Computed values

Formula & Space group & Theory & Lattice constant a [Å] & Density [g/cm³] & Mean distance to the nearest neighbour [Å] & Shortest distance from O to its first shell of neighbours [Å] & Longest distance from O to its first shell of neighbours [Å] & expt. \\
\hline
cubic BaTiO$_{3}$ & Pm$\bar{3}$m, No. 221 & GGA-PBEsol & 3.979 & 6.149 & 2.154 & 1.989 & 1.989 & a = 4.031 Å (cubic), density 6 g/cm³ (cubic perovskite) \\